compound	space group	theory	ΔE_mix vs. I4̄m2 Ga₃AsSb₂ and I4̄m2 Al₃AsSb₂ [meV per atom]	harmonic average of the effective mass of holes over crystal directions [mₑ]
AlGa₅As₂Sb₄	#21	LDA	10.38	0.057
Al₃Ga₃As₂Sb₄	#21	LDA	3.681	0.117